wet-etch step in which NH2O⁻(aq) cleaves the Si-Si bond of SiH3-SiH3 (cluster model of Si), 3 extra explicit H2O, [etchant] = 1 M, associative pathway by ωB97M-V/SMD//B3LYP-D4 (remark: this method missed its lab check; the change with temperature is unreliable) -> maximum Gibbs energy rise from the reactants or any minimum to a later transition state at 80 °C 47.0 kJ mol⁻¹, log10 k (Eyring, per bond, k in s⁻¹, 80 °C, 1 M etchant) 5.9
wet-chemical Si-Ge bond oxidation in SiGe (SiH(GeH3)2-GeH3 cluster) by aqueous H2O2 containing NH3, 3 additional explicit water molecules, 1 M preassociated etchant, stepwise oxidation by ωB97M-V/SMD//B3LYP-D4 (remark: this method missed its lab check; the change with temperature is unreliable; ωB97M-V's barriers for Ge and SiGe are far above those from measured etch rates) -> maximum Gibbs energy rise from the reactants or any minimum to a later transition state at 80 °C 93.4 kJ mol⁻¹, log10 k (Eyring, per bond, k in s⁻¹, 80 °C, 1 M preassociated etchant) -0.9
breaking of the Si-Si bond in Si(OH)3-SiH2PH2 by HF2⁻ in water (P-doped silicon modelled as a cluster), 3 extra explicit H2O, [etchant] = 1 M, associative pathway by ωB97M-V/SMD//B3LYP-D4 (remark: this method missed its lab check; the change with temperature is unreliable) -> maximum Gibbs energy rise from the reactants or any minimum to a later transition state at 80 °C 64.6 kJ mol⁻¹, log10 k (Eyring, per bond, k in s⁻¹, 80 °C, 1 M etchant) 3.3
aqueous cleavage of the Si-O bond of Si(OH)3-OPO(OH)2 (a cluster model of phosphosilicate glass) by OH⁻ with N(CH3)4⁺, 3 extra explicit H2O, [preassociated etchant] = 1 M, associative mechanism by ωB97M-V/SMD//B3LYP-D4 (remark: this method missed its lab check; the change with temperature is unreliable) -> maximum Gibbs energy rise from the reactants or any minimum to a later transition state at 80 °C 51.6 kJ mol⁻¹, log10 k (Eyring, per bond, k in s⁻¹, 80 °C, 1 M preassociated etchant) 5.2
the aqueous cleavage of the Si-C bond of Si(OH)3-CH3 (a cluster model of a low-k organosilicate) by water, 4 further explicit waters, in pure water, direct path with no adduct by ωB97M-V/SMD//B3LYP-D4 (remark: this method missed its lab check; the change with temperature is unreliable) -> maximum Gibbs energy rise from the reactants or any minimum to a later transition state at 80 °C 218.4 kJ mol⁻¹, common logarithm of the transition-state theory (TST) rate per bond per second in pure water at 80 °C -19.4, maximum Gibbs energy rise from the reactants or any minimum to a later transition state at 160 °C 234.8 kJ mol⁻¹, common logarithm of the transition-state theory (TST) rate per bond per second in pure water at 160 °C -15.4